Computed values

[PBE] inverse perovskite PbCa3O, at 2 GPa: theoretical band gap = 0.00 eV
[MACE-MPA-0 (machine-learned potential)] TiZr2NbO8 [P-4m2, no. 115] (remark: without LO-TO splitting): top optical phonon = 633 cm⁻¹
[r²SCAN] HfTi2SrO6 [P4/mmm, no. 123]: lattice constant a = 3.882 Å, lattice constant c = 7.643 Å, density = 6.601 g/cm³, mean distance to the nearest neighbour = 2.062 Å
[SevenNet-l3i5 (machine-learned potential)] Pt8GeSi7 [Pm, no. 6]: energy of formation = -0.66 eV per atom
[PET-OMat-S (machine-learned potential)] CuPdNiGa [F-43m]: volume = 13.0 Å³ per atom
[PBEsol] CoReSi2 [P2_1, no. 4]: lattice constant a = 4.643 Å, lattice constant b = 4.552 Å, lattice constant c = 4.656 Å, density = 10.17 g/cm³, mean distance to the nearest neighbour = 2.322 Å, β of the conventional cell = 90.51 °
[PBE] Ga2Pt2TiSr [Imm2, no. 44], at 2 GPa: theoretical band gap = 0.00 eV
[PBE+D3(BJ)] C, sheet (remark: without LO-TO splitting): top optical phonon = 1569 cm⁻¹
[PBE] BeGeAs2 [R3m]: energy of formation = -0.12 eV per atom
[PBE] Ti3CN2 [Immm], -0.8% biaxial strain in the (001) plane: density of states within about 0.2 eV of the Fermi level = 0.364 states/eV per atom, energy relative to the unstrained cell = 2.404 meV/atom, mean in-plane stress, positive in tension = -4.875 GPa
[PBEsol] SnSi5C6 [P3m1], -2.4% biaxial strain in the (0001) plane: energy relative to the unstrained cell = 22.24 meV/atom, mean in-plane stress, positive in tension = -13.74 GPa
[GW (G0W0 from PBE)] rhombohedral NbKO3: theoretical smallest direct gap = 4.781 eV
[r²SCAN] Zn2Pb3SeTe4 [C2/m, no. 12], +1.6% strain along the [100] axis, no transverse cell relaxation: mean distance to the nearest neighbour = 2.737 Å, shortest distance from Zn to its first shell of neighbours = 2.571 Å, longest distance from Zn to its first shell of neighbours = 2.719 Å
[PBEsol] Ti2TaZrSi4 [Pmmm, no. 47], (100)-plane biaxial strain: -3.6%, cell clamped out of plane: mean distance to the nearest neighbour = 2.570 Å, shortest distance from Zr to its first shell of neighbours = 2.609 Å, longest distance from Zr to its first shell of neighbours = 2.840 Å
[MACE-MPA-0 (machine-learned potential)] SnSe2, sheet, +3% biaxial strain in its plane: lowest optical phonon at the zone centre (negative if imaginary) = 110.5 cm⁻¹
[PBEsol] NbMo2 [P-3m1]: density = 9.881 g/cm³, mean distance to the nearest neighbour = 2.735 Å, lattice constant a = 4.469 Å, lattice constant c = 2.768 Å, mean distance from the Mo site to its 8 nearest neighbours = 2.745 Å